{"formula": "bare (001) surface of C54-TiSi2", "case": "C atom (bonded to 3 H and C; C-C 1.50 Å) of intact adsorbed acetylacetone (enol), 0.64 nm⁻² coverage", "xc": "PBEsol ΔSCF on r2SCAN+rVV10 geometries", "remark": "its lab check passed, but had no case like this; the thin slab distorts; the surface is metastable, as it has a lower form; the hole is probably overscreened in this small cell; a charge-transfer final state, so the main line may lie higher", "core-level C 1s binding energy (from the Fermi level, calibrated to one measured line) [eV]": 285.68}
{"formula": "amorphous In-Ga-Zn-O (In:Ga:Zn = 4:2:3)", "case": "O atom (bonded to 1 In, 1 Ga and 1 Zn; 2.64 Å from the defect) at interstitial H (charge -1; as a hydroxyl; nearest metals Ga at 2.2 Å, Zn at 2.2 Å, Ga at 2.5 Å, Zn at 2.6 Å and In at 3.1 Å)", "xc": "LAK on r2SCAN geometries", "remark": "such values missed their lab check; a learned potential made the glass; metals trap two of the electrons, and in HSE06 such forms are almost never as stable as charge +1; includes a lasting rearrangement of the glass", "quadrupole coupling C_Q of ¹⁷O [MHz]": 4.12}
{"formula": "the reaction Ti(N(CH3)2)(NH2)(Cp)* + H* → Ti(NH2)(Cp)* + HN(CH3)2* on N/Ti-terminated TiN(100)", "xc": "RPBE//rev-vdW-DF2", "remark": "the saddle is only one stage's, and another may be higher; DFT didn't follow the whole path", "activation barrier from the separately adsorbed reactants [eV]": 1.34}
{"formula": "dissociative electron ionisation of isolated HCOOH (products: HCO, OH⁺, 2 e⁻)", "case": "parent molecule: formic acid", "xc": "ωB97M-V//ωB97X-D3(BJ)", "thermochemical threshold energy at 0 K [eV]": 17.62}
{"formula": "β-Si3N4", "sg": "#176", "case": "In_Si, -1 charge state, 1 × 10²⁰ defects per cm³, excluding scattering by free carriers, isotropic average", "xc": "PBEsol (partly with r2SCAN force constants) + T-matrix and Boltzmann transport", "remark": "the same calculation in r2SCAN missed its lab check on dopants that give free carriers; the defect's scattering is probably a little low; may not be converged in the phonon mesh; this method makes the pure crystal's conductivity far too high; a defect's relative effect may be much too large", "reduction of the lattice thermal conductivity at 300 K [%]": 67}
{"formula": "cell of 16 MgO formula units in the NaCl structure with 1 Be substituting for Mg", "case": "(001) film clamped to the lattice of TiN, space group Cm, pseudocubic axes a ≤ b", "xc": "DFT (PBEsol)", "remark": "the same calculation in PBEsol on the r2SCAN+rVV10 structure missed its lab check", "optical permittivity along a": 3.20, "optical permittivity along b": 3.20, "optical permittivity along c": 3.20}
{"formula": "gaseous Ta(NtBu)F", "case": "name: (tert-butylimido)fluorotantalum", "xc": "ωB97X-D3(BJ)", "Hirshfeld charge on the Ta atom [e]": 0.45, "Hirshfeld charge on the tert-butylimido ligand [e]": -0.21, "Hirshfeld charge on the F atom [e]": -0.24}
{"formula": "LaMgCu2 intermetallic", "sg": "#194", "case": "relaxed using the r2SCAN functional", "xc": "HSE06 hybrid DFT", "ballistic conductance per area (across the (0001) plane) [×10¹⁵ S/m²]": 0.360, "ballistic conductance per area (across the (10-10) plane) [×10¹⁵ S/m²]": 0.650, "ballistic conductance per area (across the (11-20) plane) [×10¹⁵ S/m²]": 0.654, "ballistic conductance per area (across the (10-11) plane) [×10¹⁵ S/m²]": 0.624}
{"formula": "Rh vacancy on Si-terminated B20 RhSi(111)", "case": "bulk-truncated surface, most stable termination", "xc": "r2SCAN meta-GGA", "remark": "not checked against measurements; a lower path may exist; this ideal face wouldn't be stable in equilibrium", "Vineyard attempt frequency [THz]": 870, "magnitude of the saddle's imaginary frequency [THz]": 2.4}
{"formula": "Mo(110)-(2×1)-O (θ = 1/2, 3-fold hollow sites)", "case": "surface Mo atom (bonded to 2 O and 10 Mo, and to I of the adsorbate; 1.1 Å below the adsorbate-free surface's top heavy atom) beside intact adsorbed EtI, 0.89 nm⁻² coverage", "xc": "r2SCAN+rVV10", "shortest bond length Mo-O [Å]": 2.04, "longest bond length Mo-O [Å]": 2.08, "shortest bond length Mo-Mo [Å]": 2.60, "longest bond length Mo-Mo [Å]": 3.18, "bond length Mo-I (to the adsorbate) [Å]": 3.19}
{"formula": "non-crystalline Al2O3 with 7.2 surface OH groups per square nanometer", "case": "inhibitor layer of imidazole (bound by imidazole → imidazole*), 1.11 nm² of surface per supercell", "xc": "r2SCAN+rVV10", "remark": "this method missed its lab check on layers' densities and losses; one more molecule would fit; one patch of a glass that a learned potential made; the slab has a lower form", "saturation coverage (until sites run out or further molecules gain over 0.5 eV less than the first) [molecules per nm²]": 1.8}
{"formula": "zinc-blende SiGe", "sg": "F-43m", "case": "vacancy of Ge, an ordered alloy, charge -1, spin 1/2, about Cs symmetry, nucleus: Ge with 4 Si at 2.40 to 2.47 Å, 5.62 Å from the atom with the most spin", "xc": "DD-PBE0 on HSE06 geometries", "remark": "a lower, rearranged state exists; the state is in doubt; the ground state is unsure", "net spin on the atom (in its Voronoi cell) [electrons]": 0.053}
{"formula": "amorphous Si44O66 (SiOₓ, x = 1.5)", "case": "reaction Si-O + H2O → Si-OH + H-O of one molecule with one Si-O bond, one bond chosen for product stability, 1.63 Å long, coordination 4 O at the attacked Si and 2 Si at the leaving O, angle at that O 153°", "xc": "r2SCAN+rVV10", "remark": "not checked against measurements; the glass is a bond-switching model", "energy of the molecule beside the bond before it reacts (relative to the free gas and the empty glass) [eV]": -0.65}
{"formula": "Σ3 [1-10](112) symmetric tilt grain boundary in RhAl of CsCl type, doped with F on an interstitial site", "case": "solute coverage of one atom per 0.87 nm²", "xc": "RPBE", "remark": "not checked against measurements", "Rice-Wang change in the work of separation per solute atom (negative if embrittling) (solute at its most stable site on either fracture surface) [eV]": -3.66}
{"formula": "two-atom system of uncharged K and Ca in free space", "case": "lowest-energy electronic solution found, vs. two non-interacting atoms", "xc": "scalar-relativistic ωB97M-V", "remark": "not checked against measurements", "interaction energy (0.2 Å apart) [eV]": 7444.7, "interaction energy (0.25 Å apart) [eV]": 4804.4, "interaction energy (0.3 Å apart) [eV]": 3193.0, "interaction energy (0.35 Å apart) [eV]": 2190.3, "interaction energy (0.4 Å apart) [eV]": 1561.4, "interaction energy (0.45 Å apart) [eV]": 1148.6}
{"formula": "a-MoO3 vs. a-HfO2 substrate pair (the former modeling Mo native oxide with 4.1 OH/nm², the latter with 6.7 OH/nm²)", "case": "initial uptake of MoO2Cl2 after the inhibitor 3-hexyne (100 Pa; a layer with a one-molecule gap in each cell wherever it stays), P_prec = 10 Pa", "xc": "transition-state theory on rev-vdW-DF2//r2SCAN+rVV10 (no better than guessing on published processes)", "remark": "this method missed its lab check on sticking probabilities; first steps on ideal surfaces, not a film's selectivity; one patch of a glass that a learned potential made; the limits are for a further step that takes 1 s or no time; this approach missed its lab check on selectivity; uptake on oxidised Mo is rough", "lower limit of log10 of the uptake rate on oxidised Mo over that on HfO2 (250 °C)": -7.1, "lower limit of log10 of the uptake rate on oxidised Mo over that on HfO2 (400 °C)": -6.4, "lower limit of log10 of the uptake rate on oxidised Mo over that on HfO2 (550 °C)": -5.6, "upper limit of log10 of the uptake rate on oxidised Mo over that on HfO2 (250 °C)": -2.2, "upper limit of log10 of the uptake rate on oxidised Mo over that on HfO2 (400 °C)": -2.6, "upper limit of log10 of the uptake rate on oxidised Mo over that on HfO2 (550 °C)": -2.5}
{"formula": "the aqueous cleavage of the Ga-As bond of GaCl2(H2O)-AsH2 (a cluster model of GaAs) by OH⁻", "case": "3 further explicit waters, etchant at 1 mol/L, an alternative to the lowest path found, hydrolysis", "xc": "LC-ωPBE-D3(BJ)/SMD//B3LYP-D4", "remark": "this method missed its lab check; the metal has fewer neighbors than in many solids, so may react far more easily than its film; the metal may hold too few waters; ωB97M-V's barriers on metals are below measured ones", "Gibbs energy barrier at 25 °C (largest rise from the reactants or any minimum reached first) [kJ/mol]": 119.6}
{"formula": "a free-standing (112) film of 8 cation layers cut from tetragonal (P42/nmc) HfO2", "case": "indexed on a 3.6 × 3.6 × 5.2 Å cell, with 1 × (O added as a peroxide) on each face per 36 Å² cell", "xc": "r2SCAN+rVV10", "remark": "not checked against measurements; rough", "energy of a triplet state above the singlet [eV]": 3.7}
{"formula": "gas-phase dissociation SiMe3(NEt2)⁺ → SiMe3⁺ + NEt2", "xc": "ωB97M-V//ωB97X-D3(BJ)", "remark": "not checked against measurements", "dissociation energy at 0 K [eV]": 2.77}
{"formula": "adsorbed Si(CH3)3(OC(CF3)(CHC(CF3)(O))) species on the (0001) facet of Ru", "xc": "detailed balance with unit sticking on rev-vdW-DF2", "remark": "this method missed its lab check on binding energies", "log10 of the desorption rate constant in s⁻¹ (200 °C)": -9.1, "log10 of the desorption rate constant in s⁻¹ (300 °C)": -3.9, "log10 of the desorption rate constant in s⁻¹ (400 °C)": -0.3}
{"formula": "the gas-phase reaction Hf(OiPr)4 → Hf(OH)(OiPr)3 + propene", "xc": "PBE0-D3(BJ)", "remark": "not checked against measurements", "activation enthalpy at 298 K (one step) [kJ/mol]": 261.9, "activation entropy at 298 K and 1 bar (one step) [J/(mol K)]": 8}
{"formula": "H-terminated Si(110)", "case": "reaction CH3(g) + H* → CH4(g) (abstraction by a radical) at a surface Si atom, simulation box cross-sectional area: 1.25 nm2", "xc": "transition-state theory on rev-vdW-DF2//r2SCAN+rVV10", "remark": "r2SCAN+rVV10 missed its lab check on barriers", "log10 of the rate of crossing the barrier in s⁻¹ (from the gas at 1 Torr, per free site, 400 °C)": 4.7, "log10 of the rate of crossing the barrier in s⁻¹ (from the gas at 1 Torr, per free site, 600 °C)": 4.7, "log10 of the rate of crossing the barrier in s⁻¹ (from the gas at 1 Torr, per free site, 800 °C)": 4.7, "log10 of the rate of crossing the barrier in s⁻¹ (from the gas at 1 Torr, per free site, 1000 °C)": 4.7}
{"formula": "HfZrO4", "sg": "Pc", "case": "Ga on Hf's site, polar orthorhombic phase, Hf and Zr in alternate (001) planes, charge -2, spin 1/2, about C1 symmetry, nucleus: Ga with 3 O at 1.96 to 2.12 Å, part of the defect and with the most spin", "xc": "PBEsol on HSE06 geometries", "remark": "this charge is never the stable one; the isotropic part lacks core polarization", "isotropic ⁶⁹Ga hyperfine coupling a [MHz]": 6642, "axial ⁶⁹Ga hyperfine coupling b (A∥ = a + 2b) [MHz]": 31.2}
{"formula": "clean (111) surface of iridium", "case": "O atom (bonded to C and Al, and to Ir of the surface) of intact adsorbed AlMe2(OiPr), 0.98 nm⁻² coverage", "xc": "PBEsol ΔSCF on r2SCAN+rVV10 geometries", "remark": "not checked against measurements; partly dissociated, with a bond stretched by over 18%", "core-level O 1s binding-energy shift (relative to O bonded to C and Al in gaseous AlMe2(OiPr), after adding the adsorbate-free surface's work function) [eV]": -0.08}